We ran HSE06@PBE on a (11-20)-oriented ordered CdSe₀.₅Te₀.₅ surface in R3m, no. 160 (6.7-Å-thick slab) and found that its EA is 3.73 eV.
We ran PBE+D3(BJ) on the (110) surface of NaTl in Pm-3m (13.6 Å film) and found that its WF is 3.02 eV.
When a neutral vacant indium site (VIn) (next to 1 As and 3 P) in In₂AlP₂As in P3m1, no. 156 (24-atom cell, μi = μi(pure element)) is calculated with PBE (remark: doubtful), the energy of formation is 3.61 eV.
When a (010)-oriented beta-WP₂ surface (16.7-Å-thick slab) is calculated with PBEsol, the WF is 4.97 eV.
We ran HSE06+D3(BJ) on a substitutional lead impurity at the aluminum site (PbAl) (site 2 of 2) in Al₂B₃N₅ in R3m, no. 160 (1 of 8 replaced) and found that its calculated widest gap in the density of states around EF is 1.440 eV, its calculated gap between the highest occupied and lowest unoccupied levels is 1.157 eV, its M_tot per cell is 1 Bohr magnetons and its maximum atom-resolved spin moment is 0.283 Bohr magnetons.
When a sheet of Ta3NbS8 in P-3m1 (1 layer) is calculated with rVV10, the E_f is -1.05 eV per atom.
When ordered Hf₀.₂₅Ti₀.₇₅O₂ in Immm, no. 71 is calculated with PBEsol, the average high-frequency dielectric constant is 7.039 and the mean long-wavelength refractive index is 2.653.
We ran PBE on BaSr₂TiSn₂O₉ in P-3m1, no. 164 and found that its volume is 13.6 Å³ per atom.
When a (11-20)-oriented ordered TiSe₀.₅S₀.₅ surface in P-6m2, no. 187 (11.5-Å-thick slab) is calculated with PBEsol, the surface energy σ is 1.31 J m⁻².
When the (11-20) surface of CSi3 in P3m1 (8.4 Å film) is calculated with PBEsol, the surface energy σ is 0.73 J m⁻².
We ran r2SCAN on a substitutional boron impurity at the silicon site (BSi) in alpha-quartz SiO₂ in P3₂21, no. 154 (B doping level: 16.7%) and found that its M_tot per cell is 1 Bohr magnetons and its maximum atom-resolved spin moment is 0.226 Bohr magnetons.
We ran PBEsol on a thin (100)-oriented layer of ordered PtGe₀.₅Si₀.₅ (~10 Å slab cut parallel to {110} of the tetragonal parent structure, with Pb occupying the outermost Ge sites) and found that its WF is 3.92 eV.
When the (100) surface of VSnO4 in Cmmm (6.5 Å film) is calculated with PBEsol, the ⟨dNN⟩ is 1.881 Å, the film thickness measured between the outermost atomic centers is 6.406 Å and the shortest interatomic distance d_min is 1.721 Å.
We ran RPBE on neutral antisite aluminum on the titanium sublattice (AlTi) (site 1 of 2) in Ti₄InAlC₂ in P-6m2, no. 187 (32-atom cell, μi = μi(pure element)) (remark: doubtful: it includes the strain energy of another functional's geometry) and found that its energy of formation is 1.85 eV.
When a (110)-oriented SnSSe surface in Imma, no. 74 (5.3-Å-thick slab) is calculated with r2SCAN, the ⟨dNN⟩ is 2.521 Å, the film thickness measured between the outermost atomic centers is 3.252 Å and the shortest interatomic distance d_min is 2.465 Å.
We ran SevenNet-l3i5 (machine-learned potential) on a (010)-oriented TiNbO₄ surface in Cmmm, no. 65 (10.1-Å-thick slab) and found that its surface energy σ is 0.57 J m⁻².
When nevskite (BiSe) is calculated with HSE06, the calculated gap between the highest occupied and lowest unoccupied levels is 0.187 eV.
When a (001)-oriented bcc Fe surface in Im-3m, no. 229 (9.9-Å-thick slab) is calculated with PBE (remark: doubtful), the electronic density of states near the Fermi level (within about 0.2 eV) is 1.065 states/eV per atom.
When Sc₄In₂AlN₇ in R3m, no. 160 is calculated with HSE06, the calculated widest gap in the density of states around EF is 2.115 eV and the calculated gap between the highest occupied and lowest unoccupied levels is 2.115 eV.
We ran vdW-DF-C09 on a (100)-oriented CoNiSi₂ surface in Pmn2₁, no. 31 (6.3-Å-thick slab) and found that its electronic density of states near the Fermi level (within about 0.2 eV) is 0.517 states/eV per atom.
We ran HSE06 on ordered Sc₀.₅Al₀.₅N in R-3m, no. 166 and found that its calculated band gap is 1.93 eV.
We ran PET-OMAD-S (machine-learned potential) on a (100)-oriented ordered NbAs₀.₅P₀.₅ surface in Pmm2, no. 25 (5.1-Å-thick slab) and found that its surface energy σ is 2.47 J m⁻².
When a (001)-oriented ordered Zr₀.₅Ti₀.₅O₂ surface in I4₁/a, no. 88 (7.8-Å-thick slab) is calculated with PBEsol, the EA is 4.30 eV.
We ran PBEsol on a substitutional selenium impurity at the carbon site (SeC) in TaWCN in Pmm2, no. 25 (1 of 8 replaced) and found that its substitutional energy is 3.67 eV.